At the harmonic transition-state theory on rev-vdW-DF2 level, the reaction Rh(acac)(cod)* + O* → Rh(acac)* + cyclo[CH(O)CH2CH2CHCHCH2CH2CH]* on Rh(111) (acac: acetylacetonate, cod: 1,5-cyclooctadiene) (remark: this method missed its lab check on barriers; the path may rise further; only an estimate, as no saddle converged) shows a log10 k_fwd (s⁻¹ per site, unit coverages) at 200 °C of -12.0, a log10 k_fwd (s⁻¹ per site, unit coverages) at 300 °C of -7.5, a log10 k_fwd (s⁻¹ per site, unit coverages) at 400 °C of -4.3 and a log10 of the reverse rate constant in s⁻¹ at 300 °C, per site at unit coverages of 3.3.